{"formula": "wurtzite AlN", "sg": "P6_3mc", "case": "(11-20) face, t_film = 4.7 Å", "xc": "r2SCAN+D4", "surface energy [J/m²]": 2.81}
{"formula": "strontium titanium tin oxide Sr2TiSnO6", "sg": "I4/m", "case": "(1 0 0) face, t_film = 8.3 Å", "xc": "DFT-LDA", "surface energy [J/m²]": 1.36}